Calculated properties

At the r2SCAN level, the 119Sn Mössbauer spectrum of CoGaSn (space group C2/m) shows an isomer shift against CaSnO3 or SnO2 (Sn) of 1.99 mm/s, a quadrupole splitting (Sn) of 1.29 mm/s, a field gradient Vzz (Sn) of -14.9 ×10²¹ V/m² and a field gradient's asymmetry (Sn) of 0.52.
According to r2SCAN+rVV10, the 119Sn Mössbauer spectrum of Cu<sub>2</sub>SnTe<sub>3</sub> (space group Imm2) has an isomer shift against CaSnO3 or SnO2 (Sn) of 2.20 mm/s, a quadrupole splitting (Sn) of 0.71 mm/s, a field gradient Vzz (Sn) of -7.81 ×10²¹ V/m² and a field gradient's asymmetry (Sn) of 0.75.